DFT results

Calculations on CsRb₂Ag₃As₂ in R-3m (-1.5% (0001) biaxial strain) with r²SCAN yield a reciprocal of the direction-averaged inverse hole effective mass of 0.632 m₀, a ΔE vs. the undeformed cell of 1.704 meV/atom and a mean in-plane normal stress in the tension-positive convention of -0.578 GPa.